Simulation summary

Calculations on the (10-10) face of Y3Sb2S (No. 164) (14.4 Å thin film) with MVS yield a vacuum work function of 3.23 eV.
With r2SCAN, we obtain for the (11-20) surface of Sc2SbSe (P-6m2) (3.9 Å film) a vacuum work function of 4.26 eV.